{"formula": "the reaction SiHOC(CH3)(CHC(CH3)(O))* → SiOC(CH3)(CHC(CH3)(O))* + H* on Ru(0001)", "xc": "RPBE//rev-vdW-DF2", "remark": "not checked against measurements", "reaction energy at infinite separation of the adsorbed species [eV]": -0.16}
{"formula": "amorphous SiO₂ surface with an OH density of 4.1 nm⁻²", "case": "reaction [CH3O3S]* + Ru(tmm)(CO)3 → [CH3O3S]Ru(tmm)(CO)2* + CO (Ru(tmm)(CO)3 = tricarbonyl(trimethylenemethane)ruthenium) at a full inhibitor layer of methanesulfonic acid (bound by MeSO3H + OH* → CH3SO3* + H2O; 3.4 per nm²), less one molecule per cell,, 1.45 nm² of surface per supercell", "xc": "optB88-vdW//r2SCAN+rVV10", "remark": "not checked against measurements; one patch of a glass that a learned potential made; the slab has a lower form", "reaction energy from the separated reactants to the adsorbed products [eV]": 0.56, "reaction energy between isolated reactants and isolated products [eV]": 0.94}
{"formula": "dissociation of adsorbed CH₂C(C)CHCHC to adsorbed CHCHC and CH₂CC on Sc/Si-terminated ScSi(010) (c < a < b setting)", "xc": "r2SCAN+rVV10//rev-vdW-DF2", "remark": "not checked against measurements", "reaction energy at infinite separation of the adsorbed species [eV]": 0.36}
{"formula": "model Ru native oxide: disordered RuO₂ overlayer on Ru(0001), 3.8 OH per nm²", "case": "reaction O-H* + Ru(tmm)(CO)3 → O-Ru(CO)3(tmm·H)* (Ru(tmm)(CO)3 = tricarbonyl(trimethylenemethane)ruthenium), 1.57 nm² of surface per supercell", "xc": "RPBE//r2SCAN+rVV10", "remark": "not checked against measurements; its electronic state is in doubt; one patch of a glass that a learned potential made", "reaction energy from the separated reactants to the adsorbed products [eV]": 0.64}
{"formula": "Langmuir–Hinshelwood step TiF₃(ad) + Al(CH₃CH(CH₂)CH₃)3F(ad) → Ti(CH₃CH(CH₂)CH₃)F₃(ad) + Al(CH₃CH(CH₂)CH₃)2F(ad) on Al-terminated Al₃Ti(110)", "xc": "r2SCAN+rVV10//rev-vdW-DF2", "remark": "this method puts whole depositions too far uphill; may include the slab's own magnetism", "reaction energy at infinite separation of the adsorbed species [eV]": -0.83}
{"formula": "(2×1)-reconstructed Ge(001) with one substitutional Sn opposite the first atom in the same dimer and H coverage outside the active site", "case": "reaction Cl* + H* → HCl(g) (recombinative desorption) at neighbouring atoms of two dimers in one row (Ge-Cl and Ge-H), slab model with a 2.56 nm² lateral cell", "xc": "r2SCAN+rVV10", "remark": "not checked against measurements", "E_rxn to fully separated products [eV]": 2.29}
{"formula": "loss of one H atom from adsorbed CH₂CCCHCHCH to the Rh(211) surface, leaving CH₂CCCHCHC* and H*", "xc": "optB88-vdW//rev-vdW-DF2", "remark": "not checked against measurements", "reaction energy at infinite separation of the adsorbed species [eV]": -0.25}
{"formula": "clean TiN(100)", "case": "reaction [CH3O]* + Mo(NtBu)2(NMe2)2 → NMe2* + [CH3O]Mo(NtBu)2(NMe2) (Mo(NtBu)2(NMe2)2 = bis(tert-butylimido)bis(dimethylamido)molybdenum) at a full inhibitor layer of trimethoxy(propyl)silane (bound by Si(nPr)(OMe)3 → SiC5H13O2* + CH3O*; 1.7 per nm²), less one molecule per cell,, 1.78 nm² of surface per supercell", "xc": "optB88-vdW//r2SCAN+rVV10", "remark": "not checked against measurements; in the adsorbed product the ligand only bridges to the surface", "reaction energy from the separated reactants to the adsorbed products [eV]": -0.55}
{"formula": "bare Mo(110)", "case": "reaction MoCl5 → MoCl4* + Cl* at a full inhibitor layer of methanethiol (bound by MeSH → CH3S* + ½ H2; 7.8 per nm²), 1.54 nm² cell", "xc": "optB88-vdW//r2SCAN+rVV10", "remark": "not checked against measurements; a product has no bond to the surface, and might desorb", "reaction energy from the separated reactants to the adsorbed products [eV]": -1.00}
{"formula": "elementary step SiF₂N(CH₃)₂* → N(CH₃)₂* + SiF₂* on Si-terminated IrSi(011) (b < a < c setting)", "xc": "RPBE//rev-vdW-DF2", "remark": "not checked against measurements", "reaction energy at infinite separation of the adsorbed species [eV]": 0.15}
{"formula": "amorphous Si₂₈B₂₄N₅₄C₈H₁₀ cell representing SiBCN with 8 at.% H", "case": "reaction B-N + H2O → B-OH + H-N of one molecule with one B-N bond, one representative bond, d(B–N) = 1.43 Å, forming ∠B–N–B = 111° and 123°, attacked B bound to 3 N, leaving N to 3 B", "xc": "r2SCAN+rVV10", "remark": "this method missed its lab check on reaction energies; the glass is a bond-switching model; this glass's gap and easiest reactions may be those of defects; the attacked bond doesn't fully break", "ΔEr with respect to the isolated gas molecule and the empty glass host (exothermic if < 0) [eV]": 0.23}
{"formula": "reaction CH2N* → CH2* + N* on Si-terminated ZrSi2(021) (axes c < a < b)", "xc": "rev-vdW-DF2", "remark": "not checked against measurements", "reaction energy at infinite separation of the adsorbed species [eV]": -0.50}
{"formula": "hydroxylated monoclinic ZrO2(-111), with 4.5 bridging OH per nm²", "case": "reaction O-H* + HfCp(OMe)3 → O-Hf(C5H5)(OMe)2* + MeOH (HfCp(OMe)3 = (cyclopentadienyl)trimethoxohafnium), 1.33 nm² cell", "xc": "optB88-vdW//r2SCAN+rVV10", "remark": "not checked against measurements", "reaction energy from the separated reactants to the adsorbed products [eV]": -2.92, "reaction energy between isolated reactants and isolated products [eV]": -2.39, "byproduct desorption energy, E_des [eV]": 0.53}
{"formula": "amorphous HfO2 with 6.7 OH per nm²", "case": "reaction O-H* + Hf(NEtMe)4 → O-Hf(NEtMe)3* + HNEtMe (Hf(NEtMe)4 = tetrakis(ethylmethylamido)hafnium) at a full inhibitor layer of (dimethylamino)trimethylsilane (bound by SiMe3(NMe2) + H* → SiC3H9* + C2H7N; 2.5 per nm²), 1.19 nm² cell", "xc": "optB88-vdW//r2SCAN+rVV10", "remark": "not checked against measurements; a surface atom is drawn up, over an unknown barrier; one patch of a glass that a learned potential made", "reaction energy from the separated reactants to the adsorbed products [eV]": -0.81}
{"formula": "Ta(NH)Br₃_ads → Ta(HBr)NBr₂_ads on TaN(10-11) (ε phase, N surface termination)", "xc": "optB88-vdW//rev-vdW-DF2", "remark": "this method puts whole depositions too far uphill", "reaction energy at infinite separation of the adsorbed species [eV]": 1.60}
{"formula": "fragmentation of adsorbed RuH(PF₃) into RuH and PF₃ adspecies on Al-terminated RuAl(100)", "xc": "rev-vdW-DF2", "remark": "this method puts whole depositions too far uphill; an adsorbate has partly split", "reaction energy at infinite separation of the adsorbed species [eV]": 0.32}
{"formula": "the reaction HCl* + O* → OH* + Cl* on Al-terminated γ-TiAl(110)", "xc": "optB88-vdW//rev-vdW-DF2", "remark": "not checked against measurements", "reaction energy at infinite separation of the adsorbed species [eV]": -0.25}
{"formula": "reaction HiPr-amd* → iPr-amd* + H* on Ni/Si-terminated NiSi(111)", "case": "HiPr-amd: N,N'-diisopropylacetamidine, iPr-amd: N,N'-diisopropylacetamidinate", "xc": "rev-vdW-DF2", "remark": "not checked against measurements", "reaction energy at infinite separation of the adsorbed species [eV]": -0.37}
{"formula": "amorphous TiO₂ surface with an OH density of 4.1 nm⁻²", "case": "reaction [C2H5O]* + HfCl4 → Cl* + [C2H5O]HfCl3 at a full inhibitor layer of ethanol (bound by EtOH + OH* → C2H5O* + H2O; 4.1 per nm²), less one molecule per cell,, 1.46 nm² of surface per supercell", "xc": "rev-vdW-DF2//r2SCAN+rVV10", "remark": "not checked against measurements; one patch of a glass that a learned potential made", "reaction energy between isolated reactants and isolated products [eV]": -0.12}
{"formula": "loss of one Cl atom from adsorbed SiClI₃ to the surface, forming SiI₃* and Cl*, on Si-terminated TiSi₂ (C54) (111)", "xc": "rev-vdW-DF2", "remark": "not checked against measurements", "reaction energy at infinite separation of the adsorbed species [eV]": -0.97}
{"formula": "the reaction CH2CHC(O)CHCCC* + O* → CH2CC(O)CHCCC* + OH* on Ir(211)", "xc": "rev-vdW-DF2", "remark": "not checked against measurements", "reaction energy at infinite separation of the adsorbed species [eV]": 0.36}
{"formula": "amorphous WO₃ with 4.1 OH/nm² (model of the native oxide on W)", "case": "reaction Ru(EtCp)2 → C14H17Ru* + H* (by C-H scission; Ru(EtCp)2 = bis(ethylcyclopentadienyl)ruthenium), 1.46 nm² of surface per supercell", "xc": "rev-vdW-DF2//r2SCAN+rVV10", "remark": "not checked against measurements; one patch of a glass that a learned potential made", "reaction energy from the separated reactants to the adsorbed products [eV]": 0.34}
{"formula": "the reaction Rh(CH3NC(CH3)NCH2)(CO)2* → Rh(CO)2* + CH3NC(CH3)NCH2* on Al/Rh-terminated RhAl(110)", "xc": "optB88-vdW//rev-vdW-DF2", "remark": "this method puts whole depositions too far uphill", "reaction energy at infinite separation of the adsorbed species [eV]": -0.69}
{"formula": "clean Si(001) 2×1", "case": "reaction H2Se(g) → SeH* + H* (dissociative adsorption) at neighbouring atoms of two dimers in one row (bare Si and bare Si), slab model with a 2.36 nm² lateral cell", "xc": "RPBE//r2SCAN+rVV10", "remark": "not checked against measurements; a state with two lone dangling bonds may have a lower, spin-polarized form", "reaction energy ΔE, separated reactants → product [eV]": -1.82}
{"formula": "loss of one F atom from adsorbed Zn(C₂H₅)F to the W(110) surface, leaving Zn(C₂H₅)* and F*", "xc": "rev-vdW-DF2", "remark": "this method puts whole depositions too far uphill; an adsorbate has partly split", "reaction energy at infinite separation of the adsorbed species [eV]": -0.17}
{"formula": "reaction Al(CH3)* → Al* + CH3* on Al/Sc-terminated Al3Sc(111) precovered with 9.5 C per nm²", "case": "slab area 1.16 × 10⁻¹⁴ cm² per cell", "xc": "r2SCAN+rVV10//rev-vdW-DF2", "remark": "this method puts whole depositions too far uphill; the surface itself rearranges; the layer rearranges into a higher form than its reference, and a lower one may exist; the layer rearranges into a lower form than its reference; an adsorbed state may be short-lived; the layer has a lower arrangement that the search missed; may include a further rebuilding of the surface; the products may have a lower form, or attract", "reaction energy at infinite separation of the adsorbed species [eV]": 1.10}
{"formula": "surface decomposition of SiBr₃I* to SiBr₂I* + Br* on the Si termination of TaSi₂(10-12)", "xc": "r2SCAN+rVV10//rev-vdW-DF2", "remark": "not checked against measurements", "reaction energy at infinite separation of the adsorbed species [eV]": -1.56}
{"formula": "reaction SiH3SiH2* → SiH3* + SiH2* on Mo/Si-terminated tetragonal MoSi2(110)", "xc": "optB88-vdW//rev-vdW-DF2", "remark": "not checked against measurements; an adsorbate has partly split", "reaction energy at infinite separation of the adsorbed species [eV]": -0.05}
{"formula": "surface decomposition of MoOI₂* to MoI₂* + O* on the Si termination of Mo₃Si(110)", "xc": "rev-vdW-DF2", "remark": "this method puts whole depositions too far uphill", "reaction energy at infinite separation of the adsorbed species [eV]": 0.26}
{"formula": "amorphous SiO2 with one OH group to six Si (modelled as Si36O75H6)", "case": "reaction Si-O + H2O → Si-OH + H-O of one molecule with one Si-O bond, at one 1.62 Å bond picked as typical, with the attacked Si bonded to 4 O, and the leaving O to 2 Si at an angle of 131° to the bond", "xc": "rev-vdW-DF2 on r2SCAN+rVV10 geometries", "remark": "the same calculation in r2SCAN+rVV10 missed its lab check on reaction energies; the glass is a bond-switching model", "ΔEr with respect to the isolated gas molecule and the empty glass host (exothermic if < 0) [eV]": 0.42}
{"formula": "the reaction Mo((CH3)3CNH)((CH3)3CN)(NH)* → Mo((CH3)3CNH2)((CH3)3CN)N* on Mo/N-terminated β-Mo2N(001)", "xc": "r2SCAN+rVV10//rev-vdW-DF2", "remark": "this method puts whole depositions too far uphill", "reaction energy at infinite separation of the adsorbed species [eV]": 0.78}
{"formula": "bare Cu(111) surface", "case": "reaction C8H17S* → C8H17* + S* at a full inhibitor layer of 1-octanethiol (bound by OctSH → C8H17S* + ½ H2; 6.1 per nm²), 1.48 nm² of surface per supercell", "xc": "RPBE//r2SCAN+rVV10", "remark": "r2SCAN+rVV10 missed its lab check on layers' densities and losses; the products may lie far above their lowest places", "ΔE_rxn (adsorbed products) [eV]": 1.45}